Calculated properties

formula, space group, functional, result
PbInTiBr6, P1, r2SCAN+U+rVV10, Ti local moment 0.88 μ_B
Sc6MgZr3, P21/m, r2SCAN meta-GGA, Mg local moment 0.04 μ_B
SrLa2Ru, R3m, r2SCAN meta-GGA, Ru local moment 0.03 μ_B
GdRu2, P63/mmc, r2SCAN meta-GGA, Gd local moment 7.18 μ_B